Task: estimate the r2SCAN meta-GGA result for MnP-type iridium monosilicide [Pnma, #62].
Answer: degree of current spin polarization (negative when minority-spin dominated) 0.00 %, ω_p,min over all directions 1.84 eV, ħω_p (largest principal component) 5.66 eV, resistivity–mean free path product 17.1 10⁻¹⁶ Ω m², product of bulk resistivity and mean free path along the most favourable axis 8.2 10⁻¹⁶ Ω m² and worst-axis ρλ product 67.6 10⁻¹⁶ Ω m²

Q: What does r2SCAN meta-GGA give for CsMg₄Ga₅Te₁₂ (cesium magnesium gallium telluride) [P1, #1]?
A: The heat of formation is -0.74 eV atom⁻¹.

Task: estimate the DFT (PBEsol) result for Zr₃₆SiO₃₆ [Cm, #8].
Answer: compression modulus 208 GPa

Q: What does r²SCAN+U give for Ba₈Cu₆I₂O₁₅ [Fm3̄m, #225]?
A: The compression modulus is 93 GPa.

Q: What does r²SCAN+rVV10 give for ordered BSe₀.₄S₀.₆ [R3̄m, #166]?
A: The magnetic moment is 0.00 μB/atom.

Task: estimate the r2SCAN meta-GGA result for the K₂BaGe₄B₁₄N₁₄ (001) surface [P1, #1].
Answer: surface energy per unit area 0.04 J m-2

Task: estimate the r2SCAN meta-GGA result for calcium ferrite-type strontium indium oxide.
Answer: magnetic moment 0.00 μB/atom

Task: estimate the QSGW result for In2Si2O7 [C2/m].
Answer: computed bandgap energy 7.13 eV